Simulation summary

Q: What does r²SCAN give for YCoIrB2 [I-4m2]?
A: The ħω_p (intraband, unscreened) is 4.60 eV, the smallest principal value of unscreened ħω_p is 4.08 eV, the lowest volume plasmon energy E_p is 15.33 eV, the solar absorptance of an opaque sample is 49 %, the visible transmittance T_vis at a film thickness of 10 nm is 32 % and the width of the hyperbolic region is 0.00 eV.

Task: estimate the r2SCAN+rVV10 result for As1 H1 K2 Sn1 [P21/m].
Answer: calculated smallest valence-to-conduction band separation at the same k-point 0.88 eV and calculated E_gap with SO coupling 0.87 eV